Computed values

GePt5 (C2/m) was studied in r2SCAN, where its d_avg (Pt site to first-shell neighbours) equals 2.815 Å.

Within r2SCAN, Y4Pt4Ga (C2/m) is found to have a d_avg (Pt site to first-shell neighbours) of 2.929 Å.